At the hybrid DFT (HSE06) level, La on Al's site next to Y on Al's site in α-Al2O3 [R-3c] (charge -1, spin 1/2, about C1 symmetry, nucleus: Al with 6 O at 1.78 to 2.06 Å, 4.89 Å from the atom with the most spin) shows an e²qQ/h of ²⁷Al of -13.7 MHz, an asymmetry parameter η of 0.08, a site spin magnetisation (Voronoi-cell integration) of 0.008 electrons, a s-projected spin magnetization within the atom's PAW sphere of 0.005 electrons, a PAW-sphere p spin population of the atom of 0.003 electrons and an integrated d spin density inside the atomic PAW sphere of 0.001 electrons. At the DD-PBE0 on HSE06 geometries level, Pd substituting for Al (PdAl) in wurtzite AlN [P6₃mc] (charge -1, spin 1, about Cs symmetry, nucleus: Al with 4 N at 1.89 to 1.91 Å, 4.94 Å from the atom with the most spin) shows an e²qQ/h of ²⁷Al of 1.41 MHz and a site spin magnetisation (Voronoi-cell integration) of 0.005 electrons.